Compound, Symmetry, Functional, Remark, ΔHf [eV per atom], observed
SrNiCuSi, R3m, rVV10, -, -0.37, -
MgZnSn2O6, Imm2, HSE06 hybrid DFT, -, -1.63, -
RbCaAuS2, Cmme, WC, doubtful: it includes the strain energy of another functional's geometry, -1.22, -
ordered W0.25Mo0.75C, Pmm2, DFT-LDA, -, -0.23, -
NbZrTa2Si2, Fmm2, DFT (PBEsol), -, -0.66, -
rhombohedral ScCuO2, -, DFT (PBEsol), -, -2.44, -
Na5Al2, R-3m, DFT-LDA, -, 0.13, -
VPt2Ni2, C2/m, optB88-vdW, -, -0.33, -
TaNbCTe2, C2/m, rVV10, -, -0.44, -
ZrPdIn, P6_3/mmc, rev-vdW-DF2, doubtful: it includes the strain energy of another functional's geometry, -0.59, -
Zr2Al, I4/mcm, r2SCAN meta-GGA, -, -0.37, -
Zn4SnS5, I4/mmm, DFT (PBEsol), -, -0.49, -
NbAu4, C2/m, SevenNet-l3i5 (machine-learned potential), -, -0.05, -
Co2AlRu3Cu2, I4mm, DFT (PBEsol), -, 0.05, -
Sn4Ge2SeS5, Cm, DFT-LDA, doubtful: it includes the strain energy of another functional's geometry, -0.43, -
Ca4As2HI, R-3m, DFT (PBEsol), -, -1.16, -
LaHf2In3, P4/mmm, HSE06 hybrid DFT, doubtful: it includes the strain energy of another functional's geometry, -0.24, -
Sc3PtGa2Al3, P-62m, r2SCAN meta-GGA, -, -0.94, -
K2Cd2STe2, C2/m, r2SCAN meta-GGA, -, -0.98, -
beta-Ag2Se, -, SCAN+rVV10, -, -0.08, formation enthalpy -38 kJ/mol (298 K)
La2PTe, R-3m, r2SCAN meta-GGA, -, -1.92, -
C15 TaCo2, Fd-3m, mBEEF, -, -0.15, -
HfW2MoSi4, Pm, r2SCAN+SOC, -, -0.24, -
ScZrCo4, F-43m, HSE06 hybrid DFT, doubtful: it includes the strain energy of another functional's geometry, 0.23, -